Lu2Ni2O7 (Fd-3m) by PET-OMAD-S (machine-learned potential) (remark: without LO-TO splitting) => highest Γ-point phonon frequency 628 cm^-1
Ba2MgS3 (P-3m1) by DFT (PBEsol) => theoretical electronic band gap 1.86 eV
monoclinic B$_3$AlN$_3$Sb (#6) by DFT (r2SCAN) => theoretical electronic band gap 0.00 eV
tetragonal Bi$_2$AgCa (#129) by HSE12 => softest optical mode frequency at q = 0 (negative if unstable) -46.45 cm^-1
cubic Ni$_7$V (#225), +1% isotropic strain within the (001) plane by SCAN+rVV10 (remark: doubtful) => DOS within ~0.2 eV of E$_F$ 0.888 states/eV per atom, degree of spin polarisation around E$_F$ -78.70 %, maximum local spin moment 0.965 μB
trigonal ZrTi$_4$Se$_{10}$ (#164), [1$\bar{1}$00], [11$\bar{2}$0] shear strain component = +0.75% by TM => theoretical electronic band gap 0.00 eV
paramontroseite VO$_2$, (010) plane strained biaxially by -2.4%, remaining dimensions unchanged by SOGGA11 => net spin moment 0.33 μ_B/atom
hexagonal HfU$_2$ (#191) by rMS-RPBEl => mean atomic volume 19.6 Å^3/atom
K2CAs2 (I4/mmm) by hybrid DFT (HSE06) => theoretical minimum direct energy gap 2.134 eV, median photon energy hν for optical transitions 3.285 eV
cubic In$_6$Sr$_4$O$_{12}$S (#217) by DFT (PBEsol) (remark: without LO-TO splitting) => highest Γ-point phonon frequency 639 cm^-1
cubic CSe$_2$ (#205) by hybrid DFT (HSE06) (remark: doubtful: it includes the strain energy of another functional's geometry) => ΔE relative to Pbcn -6.49 meV atom⁻¹
Fe2KSe2 (I4/mmm) by DFT (PBEsol) => volumetric mass density 5.166 g/cm^3, average nearest-neighbor distance ⟨d$_{NN}$⟩ 2.619 Å, lattice parameter a 3.680 Å, lattice parameter c 14.65 Å, avg. NN distance at the K site (12 neighbors) 3.437 Å
Mg2Pt4AlGa3 (C2) by PET-OMAD-S (machine-learned potential) => K$_0$ 122 GPa
tetragonal MnCs$_2$Br$_4$ (#139), in the unit cell of Cs$_2$MnCl$_4$ by DFT (PBEsol) => elastic stiffness c44 -4.79 GPa, maximum local spin moment 4.386 μB
tetragonal Sn$_2$Mn (#140), +1.2% isotropic strain within the (110) plane by DFT (PBEsol) => theoretical electronic band gap 0.00 eV
orthorhombic AgCNSe (#58), +2.4% isotropic strain within the (010) plane by DFT (r2SCAN) => m$_e$* 0.47 m_0